Computed values

Within harmonic transition-state theory on rev-vdW-DF2, the reaction Ru(tmm)(CO)3* → Ru(CH2C(CH)CH2)(CO)3* + H* on Ru(0001) precovered with 5.0 O per nm² (1.59 nm² cell, tmm: trimethylenemethane) (remark: this method missed its lab check on clean surfaces' barriers; may be too fast, as any rise to the separated fragments isn't counted) is found to have a log10(k<sub>1</sub>/s⁻¹), forward step, T = 200 °C of 10.8, a log10(k<sub>1</sub>/s⁻¹), forward step, T = 300 °C of 11.2, a log10(k<sub>1</sub>/s⁻¹), forward step, T = 400 °C of 11.5 and a log10 γ (reaction probability per gas-phase collision with the surface, no blocking by the layer, 300 °C) of 0.0.

Within harmonic transition-state theory on r2SCAN+rVV10//rev-vdW-DF2, the elementary step CH<sub>3</sub>CH<sub>2</sub>OH* + Cl* → CH<sub>3</sub>CH<sub>2</sub>O* + HCl* on Rh(111) (remark: the same calculation in rev-vdW-DF2 missed its lab check on barriers; a lower path, on which other bonds change too, may exist; the slab's lower magnetic state isn't used) is found to have a lg(k<sub>f</sub>/s⁻¹) at 200 °C, site-normalised, unit coverages of -4.3, a lg(k<sub>f</sub>/s⁻¹) at 300 °C, site-normalised, unit coverages of -1.0, a lg(k<sub>f</sub>/s⁻¹) at 400 °C, site-normalised, unit coverages of 1.3 and a 300 °C reverse rate constant per site at unit coverages, log10(k/s⁻¹) of 8.9.

Within harmonic transition-state theory on rev-vdW-DF2, conversion of surface-bound cyclo[C(CHCH<sub>2</sub>)CHCHCHCHCH] to cyclo[C(CHCH)CHCHCHCHCH] by O adatoms, with OH* as co-product, on Mo(111) (remark: this method missed its lab check on barriers) is found to have a lg(k<sub>f</sub>/s⁻¹) at 200 °C, site-normalised, unit coverages of 3.3, a lg(k<sub>f</sub>/s⁻¹) at 300 °C, site-normalised, unit coverages of 5.0, a lg(k<sub>f</sub>/s⁻¹) at 400 °C, site-normalised, unit coverages of 6.2 and a 300 °C reverse rate constant per site at unit coverages, log10(k/s⁻¹) of 9.9.

Within harmonic transition-state theory on r2SCAN+rVV10//rev-vdW-DF2, the reaction HCl* + O* → OH* + Cl* on Si-terminated hexagonal MoSi2(10-11) (remark: the same calculation in rev-vdW-DF2 missed its lab check on barriers) is found to have a lg(k<sub>f</sub>/s⁻¹) at 200 °C, site-normalised, unit coverages of 7.9, a lg(k<sub>f</sub>/s⁻¹) at 300 °C, site-normalised, unit coverages of 8.5, a lg(k<sub>f</sub>/s⁻¹) at 400 °C, site-normalised, unit coverages of 8.9 and a 300 °C reverse rate constant per site at unit coverages, log10(k/s⁻¹) of -1.6.

bond scission in adsorbed CCCC to give 2 C2* on the Ni/Si-terminated surface of NiSi(111) was studied in harmonic transition-state theory on RPBE//rev-vdW-DF2 (remark: the saddle has no imaginary mode on a rigid slab), where its log10(k<sub>1</sub>/s⁻¹), forward step, T = 200 °C equals -2.3, its log10(k<sub>1</sub>/s⁻¹), forward step, T = 300 °C equals 0.5, its log10(k<sub>1</sub>/s⁻¹), forward step, T = 400 °C equals 2.5 and its 300 °C reverse rate constant per site at unit coverages, log10(k/s⁻¹) equals -1.2.

Within harmonic transition-state theory on rev-vdW-DF2, the reaction NHNH* → 2 NH* on Ir(211) (remark: this method missed its lab check on barriers) is found to have a log10(k<sub>1</sub>/s⁻¹), forward step, T = 200 °C of 2.4, a log10(k<sub>1</sub>/s⁻¹), forward step, T = 300 °C of 4.2, a log10(k<sub>1</sub>/s⁻¹), forward step, T = 400 °C of 5.4, a 300 °C reverse rate constant per site at unit coverages, log10(k/s⁻¹) of -6.5 and a log10 of the reaction probability per gas-surface collision at 300 °C of 0.0.

Within harmonic transition-state theory on optB88-vdW//rev-vdW-DF2, the reaction Al(EtCp)I* → AlI* + (EtCp)* on Al/Co-terminated CoAl(110) (remark: the same calculation in rev-vdW-DF2 missed its lab check on barriers) is found to have a log10(k<sub>1</sub>/s⁻¹), forward step, T = 200 °C of 7.8, a log10(k<sub>1</sub>/s⁻¹), forward step, T = 300 °C of 8.7, a log10(k<sub>1</sub>/s⁻¹), forward step, T = 400 °C of 9.4 and a 300 °C reverse rate constant per site at unit coverages, log10(k/s⁻¹) of 8.2.

the reaction TiI4* → TiI3* + I* on Si-terminated C49-TiSi2(021) (axes a < c < b) was studied in harmonic transition-state theory on optB88-vdW//rev-vdW-DF2 (remark: the same calculation in rev-vdW-DF2 missed its lab check on barriers; the surface itself rearranges; the saddle has no imaginary mode on a rigid slab; it probably has a faster way to split), where its log10(k<sub>1</sub>/s⁻¹), forward step, T = 200 °C equals 11.6, its log10(k<sub>1</sub>/s⁻¹), forward step, T = 300 °C equals 11.8 and its log10(k<sub>1</sub>/s⁻¹), forward step, T = 400 °C equals 12.0.

Within harmonic transition-state theory on RPBE//rev-vdW-DF2, TiI4* + AlI2* -> AlI3* + TiI3* on γ-TiAl(110) with Al termination (remark: may include the slab's own magnetism; an adsorbed state has a lower form, perhaps behind a barrier; the path may rise further; a lower minimum lies just before the saddle; only an estimate, as no saddle converged; a reactant or product has no intact minimum; further bonds break past the saddle) is found to have a lg(k<sub>f</sub>/s⁻¹) at 200 °C, site-normalised, unit coverages of 8.8, a lg(k<sub>f</sub>/s⁻¹) at 300 °C, site-normalised, unit coverages of 9.4 and a lg(k<sub>f</sub>/s⁻¹) at 400 °C, site-normalised, unit coverages of 9.8.